At the DFT (r2SCAN) level, AgMn2InTe4 [I-42m] shows a mean Mn spin magnetic moment including the spin polarization it induces of 4.87 μB. At the DFT (r2SCAN) level, Rb2TcO4 [Pnma] shows a mean Tc spin magnetic moment including the spin polarization it induces of 1 μB. At the r2SCAN+U level, Ni(BF4)F [#15] shows a mean Ni spin magnetic moment including the spin polarization it induces of 2 μB. According to DFT (r2SCAN), Mn3FeN4 [I-42m] has a mean Fe spin magnetic moment including the spin polarization it induces of 3.31 μB. According to DFT (r2SCAN), SrRuO3 [P63/mmc] has a mean Ru spin magnetic moment including the spin polarization it induces of 1.38 μB. According to r2SCAN+U, Rb2MnO3 [#63] has a mean Mn spin magnetic moment including the spin polarization it induces of 3 μB. At the DFT (r2SCAN) level, CsGd(NH2)4 [#9] shows a mean Gd spin magnetic moment including the spin polarization it induces of 7 μB. According to r2SCAN+U+rVV10, K3Na3MnBr8 [#166] has a mean Mn spin magnetic moment including the spin polarization it induces of 5 μB. According to r2SCAN+U, InSnMoO6 [#102] has a mean Mo spin magnetic moment including the spin polarization it induces of 1 μB. According to r2SCAN+U, Cs2MnF5 [#123] has a mean Mn spin magnetic moment including the spin polarization it induces of 4 μB. According to DFT (r2SCAN), RbCr2PaO8 [C2/m] has a mean Cr spin magnetic moment including the spin polarization it induces of 1 μB. According to r2SCAN+U, Rb2EuMgBi2 [P-4m2] has a mean Eu spin magnetic moment including the spin polarization it induces of 6.98 μB. According to r2SCAN+U, Li2MnV(PO4)2F2 [#2] has a mean Mn spin magnetic moment including the spin polarization it induces of 4 μB and a mean V spin magnetic moment including the spin polarization it induces of 2 μB. At the r2SCAN+U level, Ba4FeRe2O12 [C2/m] shows a mean Fe spin magnetic moment including the spin polarization it induces of 4 μB. At the r2SCAN+U level, Eu2Nb2O7 [#12] shows a mean Eu spin magnetic moment including the spin polarization it induces of 6.99 μB. At the DFT (r2SCAN) level, Zr6RuCl15 [#229] shows a mean Zr spin magnetic moment including the spin polarization it induces of 0.16 μB and a mean Ru spin magnetic moment including the spin polarization it induces of 0.04 μB.